{"compound": "a free-standing (101) film of 6 cation layers cut from tetragonal (P42/nmc) HfO2", "system": "indexed on a 3.6 × 3.6 × 5.2 Å cell, bare, doped with 1 Ce for Hf per 45 Å² cell, dopants in the middle layers", "method": "r²SCAN+rVV10", "remark": "not checked against measurements", "site-averaged cerium effective coordination number": 7.8, "average nearest-neighbor bond length of Ce [Å]": 2.301, "mean Ce Bader charge [e]": 2.40, "mean bond-vector change far from the dopant atoms [Å]": 0.05}